## BiSbI₆ in R3, rhombohedral
PBE+D3(BJ) results
C13: 5.86 GPa
C33: 18.61 GPa
C44: 6.04 GPa
Poisson's ratio (Voigt–Reuss–Hill average): 0.254

## YNbPd in I4mm
PBEsol results
C13: 78.63 GPa
C33: 118.9 GPa
C44: 49.12 GPa
Poisson's ratio (Voigt–Reuss–Hill average): 0.322
speed of sound (longitudinal, polycrystalline): 4.154 km s⁻¹
transverse elastic wave velocity in the polycrystal: 2.127 km s⁻¹

## Ga3Al2PAs4 in R3m
PBEsol results
C13: 36.41 GPa
C33: 147.9 GPa
C44: 37.84 GPa
Poisson's ratio (Voigt–Reuss–Hill average): 0.255
hardness (Vickers, empirical estimate): 6.512 GPa

## CdHgZn₃S₅ in R3m, rhombohedral
PBEsol results
C13: 47.17 GPa
C33: 131.0 GPa
C44: 19.11 GPa

## PtBi₂ in I4/mmm, tetragonal
PBEsol results
C13: 48.13 GPa
C33: 76.42 GPa
C44: 20.79 GPa
Poisson's ratio (Voigt–Reuss–Hill average): 0.373
speed of sound (longitudinal, polycrystalline): 2.535 km s⁻¹
transverse elastic wave velocity in the polycrystal: 1.140 km s⁻¹

## CaPbTe2 in R-3m
PBEsol results
C13: 33.07 GPa
C33: 64.29 GPa
C44: 37.03 GPa

## B₂PN in P4̄m2, tetragonal
PBE results
C13: 108.4 GPa
C33: 492.2 GPa
C44: 239.3 GPa
Poisson's ratio (Voigt–Reuss–Hill average): 0.139
hardness (Vickers, empirical estimate): 31.77 GPa

## Cd₄ZnS₃Se₂ in R3m, rhombohedral
PBEsol results
C13: 42.54 GPa
C33: 101.0 GPa
C44: 15.41 GPa
Poisson's ratio (Voigt–Reuss–Hill average): 0.362

## Fe₂SSe in P4mm, tetragonal
rev-vdW-DF2 results
C13: 19.74 GPa
C33: 37.31 GPa
C44: 12.41 GPa
Poisson's ratio (Voigt–Reuss–Hill average): 0.251

## CeAgCuGe2 in I-4m2
PBE results
C13: 66.70 GPa
C33: 137.8 GPa
C44: 54.67 GPa

## ScIn2Al2N5 in R3m
PBEsol results
C13: 92.42 GPa
C33: 319.4 GPa
C44: 37.81 GPa
Poisson's ratio (Voigt–Reuss–Hill average): 0.337

## Li4Cl3Br in R-3m
PBE results
C13: 14.63 GPa
C33: 61.23 GPa
C44: 17.17 GPa
Poisson's ratio (Voigt–Reuss–Hill average): 0.242
speed of sound (longitudinal, polycrystalline): 4.739 km s⁻¹
transverse elastic wave velocity in the polycrystal: 2.766 km s⁻¹

## LiGaS2 in R3m
PBE results
C13: 16.78 GPa
C33: 54.81 GPa
C44: 13.08 GPa

## WGeSi in I4mm
PBE results
C13: 95.44 GPa
C33: 423.6 GPa
C44: 166.2 GPa

## Cr₂Te₃ in R3̄, rhombohedral
PBEsol results
C13: 33.32 GPa
C33: 70.07 GPa
C44: 41.12 GPa
maximum spin magnetic moment on a single atom: 2.982 Bohr magnetons
lab value: Cr2Te3 (P-31c): ordered moment 2.1 μB (for Cr, neutron diffraction)

## YScInN₃ in I4mm, tetragonal
PBEsol results
C13: 122.4 GPa
C33: 271.0 GPa
C44: 114.6 GPa
Poisson's ratio (Voigt–Reuss–Hill average): 0.245
speed of sound (longitudinal, polycrystalline): 7.160 km s⁻¹
transverse elastic wave velocity in the polycrystal: 4.161 km s⁻¹

## Zr₂N₂ClBr in R3m, rhombohedral
PBE+D3(BJ) results
C13: 16.47 GPa
C33: 45.90 GPa
C44: 9.79 GPa
Poisson's ratio (Voigt–Reuss–Hill average): 0.298

## Ti₂NCl in P3̄m1, trigonal
PBEsol results
C13: 76.92 GPa
C33: 295.2 GPa
C44: 38.44 GPa
Poisson's ratio (Voigt–Reuss–Hill average): 0.276
speed of sound (longitudinal, polycrystalline): 6.978 km s⁻¹
transverse elastic wave velocity in the polycrystal: 3.880 km s⁻¹

## Ga2Al3P4As in R3m
PBE results
C13: 37.08 GPa
C33: 156.6 GPa
C44: 41.40 GPa

## Ga₄Te₂SeS in P3m1, trigonal
PBE+D3(BJ) results
C13: 12.09 GPa
C33: 37.84 GPa
C44: 9.59 GPa
Poisson's ratio (Voigt–Reuss–Hill average): 0.253

## ZnSiN₂ in R3m, rhombohedral
PBE results
C13: 82.54 GPa
C33: 344.3 GPa
C44: 75.52 GPa

## TaNbRu₂ in P4/mmm, tetragonal
PBEsol results
C13: 195.7 GPa
C33: 350.9 GPa
C44: 79.20 GPa
Poisson's ratio (Voigt–Reuss–Hill average): 0.345
speed of sound (longitudinal, polycrystalline): 5.412 km s⁻¹
transverse elastic wave velocity in the polycrystal: 2.635 km s⁻¹

## SrPb2Ti3O9 in P4mm
PBE results
C13: 60.19 GPa
C33: 33.56 GPa
C44: 40.81 GPa
Poisson's ratio (Voigt–Reuss–Hill average): 0.259

## YSc₂InN₄ in R3̄m, rhombohedral
PBEsol results
C13: 98.19 GPa
C33: 369.1 GPa
C44: 105.2 GPa